CoFeCrO4 (cobalt iron chromium oxide) (#74) by r2SCAN+U -> Co magnetic moment 2.54 Bohr magnetons, Fe magnetic moment -3.73 Bohr magnetons, Cr magnetic moment 2.38 Bohr magnetons
LiAgRhCl6 (lithium silver rhodium chloride) (#163) by DFT (r2SCAN) -> free-carrier plasma frequency 0.98 eV, rms band velocity at the Fermi level 1.42 ×10⁵ m/s, product of resistivity and mean free path 80.9 ×10⁻¹⁶ Ω m², plasma frequency along the direction where it is lowest 0.84 eV, max. plasma freq. 1.20 eV, electrical resistivity times electron mean free path (ρ·λ) for transport along the best axis 54.0 ×10⁻¹⁶ Ω m²
BaSr3Pd intermetallic (#65) by r2SCAN+rVV10 -> real part of the dielectric constant at a wavelength of 633 nm -7.4, imaginary part of the dielectric function at 633 nm 8.4
Li3Ce2MnS6 (C2/m) by DFT (r2SCAN) -> electronic density of states at the Fermi level N(EF) 0.83 per eV per atom
Y2CoPd intermetallic (#123) by DFT (r2SCAN) -> electronic density of states at the Fermi level N(EF) 0.45 per eV per atom
Ta4CoRh5 (P-1) by DFT (r2SCAN) -> average partial charge on tantalum by Bader partitioning 1.26 e, average partial charge on cobalt by Bader partitioning -0.41 e, average partial charge on rhodium by Bader partitioning -0.93 e
ScMn3C2 (scandium manganese carbide) (#38) by DFT (r2SCAN) -> ratio of absorption cross-section to particle volume for a small sphere suspended in water at wavelengths of 400 to 700 nm 14 μm²/μm³, ratio of absorption cross-section to particle volume for a small sphere suspended in water at wavelengths of 700 to 1350 nm 4.8 μm²/μm³
Sr3Cu3Zn8 intermetallic (#71) by DFT (r2SCAN) -> shortest Cu–Zn distance 2.46 Å, shortest Sr–Cu distance 3.12 Å, shortest Sr–Zn distance 3.25 Å
W2Ni8Pt intermetallic (#12) by DFT (r2SCAN) -> partial DOS of W 5d states at EF per eV and W atom 0.56, partial DOS of Ni 3d states at EF per eV and Ni atom 0.72, partial DOS of Pt 5d states at EF per eV and Pt atom 0.37
CsCdAs (cesium cadmium arsenide) (#129) by r2SCAN+rVV10 -> effective hole mass parallel to the ab plane 0.34 mₑ, m*h,∥c 3.6 mₑ
FrInO8S2 (#12) by DFT (r2SCAN) -> b-axis hole mass mh,b 2.9 mₑ, hole effective mass at 2° from the a axis 6.0 mₑ
CaZrSb (calcium zirconium antimonide) (#129) by r2SCAN+rVV10 -> ε2 at 0.5 eV excluding the intraband (Drude) term 0.84, ε2 at 0.75 eV excluding the intraband (Drude) term 6.5, ε2 at 1 eV excluding the intraband (Drude) term 10, ε2 at 1.25 eV excluding the intraband (Drude) term 17, ε2 at 1.5 eV excluding the intraband (Drude) term 17, ε2 at 2 eV excluding the intraband (Drude) term 7.8
CCaGeRu2 (#63) by DFT (r2SCAN) -> partial DOS of Ca 3d states at EF per eV and Ca atom 0.31, partial DOS of Ru 4d states at EF per eV and Ru atom 1.15, partial DOS of Ge 4s states at EF per eV and Ge atom 0.052, partial DOS of Ge 4p states at EF per eV and Ge atom 0.43, partial DOS of C 2p states at EF per eV and C atom 0.20
CaLa2Mg9 intermetallic (#166) by DFT (r2SCAN) -> L* (CIELAB colour) 86, CIELAB a* (+ red, − green) 4, CIE b* 1, C*ab 4
Ag2IrF6 (silver iridium fluoride) (#136) by DFT (r2SCAN) -> density 6.15 g/cm^3
La4RuIr2 (C2/m) by DFT (r2SCAN) -> real part of the dielectric constant at a wavelength of 633 nm 4.2, imaginary part of the dielectric function at 633 nm 24